Sr$_{4}$BiBr$_{5}$ (C2/m), H$_{i}^{×}$, pure-element reservoirs, 30-atom supercell; AM05 (remark: doubtful: it includes the strain energy of another functional's geometry); formation energy: 0.89 eV
Au$_{2}$Cu$_{3}$InSn$_{6}$ (Cm), Au$_{Cu}^{×}$ (next to 1 Cu, 1 In and 6 Sn), cell size N$_{atoms}$ = 36; r²SCAN; mean outward shift of the defect site's first shell of neighbours: 0.100 Å; largest shift of a host atom: 0.127 Å
(101)-oriented Zr$_{4}$NiP surface (P4/mcc), film thickness 4.1 Å; PBEsol+DMFT; largest lasting moment of a d shell in the paramagnet: 0.048 μB; largest instantaneous moment of a d shell: 1.045 μB; mass enhancement of the quasiparticles: 1.027
RuPt$_{4}$Cu$_{2}$Al (P4/mmm), Al$_{Cu}^{×}$ (next to 8 Pt and 4 Ru), pure-element reservoirs, 32-atom supercell; PET-MAD-S 1.6 (machine-learned potential); formation energy: -2.11 eV